First-principles data

Ba2PdF6 [Cmce]; an NMR calculation (GIPAW in r2SCAN-L); span of ¹⁹F's shielding 517 ppm
BaPdF4 [I4/mcm], element: F; an NMR calculation (GIPAW in r2SCAN-L); span of ¹⁹F's shielding 541 ppm